Calculated properties

According to HSE06 at r²SCAN's lattice, a defect pair of a vacant silicon site and nitrogen incorporated on the carbon sublattice in 4H-SiC [P63mc] (4H polytype, charge -1, Cs symmetry, atom: the defect's N, with 3 Si as neighbours) has a single-atom (Einstein) wavenumber (stiffest axis, with all other atoms held) of 773 cm-1.

At the DFT-r2SCAN level, a defect pair of phosphorus incorporated on the silicon sublattice and carbon incorporated on the nitrogen sublattice in beta-Si3N4 (charge +1, Cs symmetry, atom: the defect's P, with 3 N and 1 C as neighbours) shows a single-atom (Einstein) wavenumber (stiffest axis, with all other atoms held) of 626 cm-1, a single-atom (Einstein) wavenumber (middle axis, with all other atoms held) of 613 cm-1 and a single-atom (Einstein) wavenumber (softest axis, with all other atoms held) of 589 cm-1.

At the DFT-r2SCAN level, a defect pair of the hydrogen interstitial and substitutional carbon in Si (charge -1, C3v symmetry, atom: the defect's H, with 1 C as neighbours) shows a single-atom (Einstein) wavenumber (stiffest axis, with all other atoms held) of 2160 cm-1, a single-atom (Einstein) wavenumber (middle axis, with all other atoms held) of 971 cm-1 and a single-atom (Einstein) wavenumber (softest axis, with all other atoms held) of 967 cm-1.

At the DFT-r2SCAN level, a defect pair of the hydrogen interstitial and chlorine incorporated on the oxygen sublattice in alpha-Al2O3 [R-3c] (charge 0, C1 symmetry, atom: the defect's H, with 2 Al as neighbours) shows a single-atom (Einstein) wavenumber (stiffest axis, with all other atoms held) of 2519 cm-1, a single-atom (Einstein) wavenumber (middle axis, with all other atoms held) of 1295 cm-1 and a single-atom (Einstein) wavenumber (softest axis, with all other atoms held) of 1282 cm-1.